Computed values

the first transition state in the aqueous cleavage of the Si-P bond of SiH2(OH)-PH2 (a cluster model of phosphorus-doped silicon) by OH⁻ (3 further explicit waters, etchant at 1 mol/L, associative path; at this point: Si-O forms) was studied in B3LYP-D4/C-PCM, where its Si–P(leaving group) distance equals 2.269 Å, its imaginary-mode frequency νi (magnitude) equals 68 cm-1, its d(Si–O) of the forming bond equals 2.823 Å and its entering group–reaction centre–leaving group angle equals 74 °.
the second transition state in the aqueous cleavage of the Si-P bond of SiH2(OH)-PH2 (a cluster model of phosphorus-doped silicon) by water (3 further explicit waters, in pure water, associative path; at this point: Si-P breaks and 3 H transfers) was studied in B3LYP-D4/C-PCM, where its Si–P(leaving group) distance equals 2.553 Å and its imaginary-mode frequency νi (magnitude) equals 508 cm-1.